compound; space group; theory; enthalpy of formation [eV atom⁻¹]; expt.
O3 Pb2 Ti1; Cmcm; r²SCAN+U+rVV10; -1.85; -
Na2 O6 Ru1 Ta1; P21/c; r2SCAN meta-GGA; -2.13; -
C1 Mn2 Mo1; Cmcm; r2SCAN meta-GGA; 0.04; -
Fe2 Pd1 S4; Fd-3m; r²SCAN+rVV10; -0.41; -
N3 S2 Se1 Ta3; Pmmn; B3LYP; -1.12; -
Al1 As1 O4 Sn1; Pbam; r²SCAN+rVV10; -2.09; -
B2 O7 Sb2 Sr1; R32; r2SCAN meta-GGA; -2.26; -
LaWO5; P21/c; r²SCAN+rVV10; -2.76; -
Ba2 Ga1 O3; P63mc; r2SCAN meta-GGA; -2.46; -
Mn2FeGe; I-4m2; r2SCAN meta-GGA; -0.11; -
Sc2Ge2NF13; P-1; r²SCAN+rVV10; -3.11; -
H1 Mn2 N1 P2 Sr2; Cmcm; r2SCAN meta-GGA; -0.86; -
B2 Hf1 In3 Ir12; P-4m2; r2SCAN meta-GGA; -0.35; -
LiAl2PN4; I-42m; r2SCAN meta-GGA; -1.29; -
Ag6O(SeO3)2; R-3m; HSE06 hybrid DFT; -0.34; -
As8 Cs9 I6 Ta1; P4; r²SCAN+rVV10; -1.09; -
O3 Te1; Fd-3m; r2SCAN meta-GGA; -0.90; O3 Te1 (R-3c): formation enthalpy = -348 kJ/mol (298 K)
Fe1 Li1 Mg1 Ni1 O4; I-4m2; r²SCAN+U; -2.04; -
Al1 Si3; Pmma; r2SCAN meta-GGA; 0.03; -
Mg1 N5 Na1 Ta2 Zn1; Cc; HSE06 hybrid DFT; -0.88; -
Au4 Cu3 Ni2; I4/mmm; r2SCAN meta-GGA; 0.01; -
Pd2 Se4 Ta1; Fd-3m; r²SCAN+rVV10; -0.37; -
B1 F4 Hg3 I2 O2; P21/c; r²SCAN+rVV10; -1.41; -
RhNbF8; P-1; r²SCAN+rVV10; -2.71; -